Within r2SCAN+rVV10, AuSnSb (space group No. 31) is found to have a volume of 25.4 Å³/atom.
Rh₂CuGe (space group No. 225) was studied in r2SCAN, where its volume equals 13.0 Å³/atom.
Ba₄Ge₂SeS₇ (space group No. 1) was studied in r2SCAN (remark: doubtful), where its mean electron mass equals 0.61 m_e.
Ta₃W₂ (space group No. 139) was studied in r2SCAN, where its lowest optical phonon at the zone centre (negative if imaginary) equals 72.29 cm⁻¹.
Sn5GeC4 (space group Imm2) was studied in TASK, where its calculated band gap equals 0.00 eV.
BaInGe (space group No. 62) was studied in r2SCAN, where its density equals 5.932 g/cm³, its mean distance to the nearest neighbour equals 2.990 Å, its lattice constant a equals 7.859 Å, its lattice constant b equals 4.519 Å and its lattice constant c equals 10.24 Å.
Within DD-r2SCANH, CSe (space group No. 62) is found to have a calculated band gap of 4.79 eV.
Within r2SCAN, Ti₄NbCo₃ (space group No. 123) (remark: doubtful: the cells may be in different spin or electronic states, so their differences needn't come from the stated change) is found to have a density of 6.644 g/cm³, a mean distance to the nearest neighbour of 2.620 Å, a lattice constant a of 2.986 Å, a lattice constant c of 12.93 Å and a mean distance from the Nb site to its 8 nearest neighbours of 2.896 Å.
Fr₂AgGaF₆ (space group No. 225) ((111) biaxial strain, ε = -1.5%) was studied in HSE06, where its calculated smallest direct gap equals 4.829 eV, its energy relative to the unstrained cell equals 1.776 meV/atom and its mean in-plane stress, positive in tension equals -1.053 GPa.
Within rSCAN, ScHf₂N₃ (space group No. 71) is found to have a calculated band gap of 0.00 eV.
ZrPtPd₂ (space group No. 123) was studied in r2SCAN, where its energy of formation equals -0.95 eV/atom.
CaZn₂SiAs (space group No. 107) was studied in HSE06, where its energy of formation equals -0.35 eV/atom.